crystal & system & functional & remark & net growth per cycle (GPC) of Rh at 400 °C [atoms/nm²] \\
\hline
rhodium thermal ALD on Rh(111), metal precursor [RhCl(PF3)2]2, co-reactant CH3CH2OH & doses: 10 Pa for 2 s then 100 Pa for 10 s, with 5 s purges & a mean-field microkinetic model on rev-vdW-DF2 (worse than guessing on published processes) & this model missed its lab check; by-products leave only because the model's crowding weakens their binding; unlimited, CVD-like growth from an endless supply of gas, with solid C favoured & 0.52 \\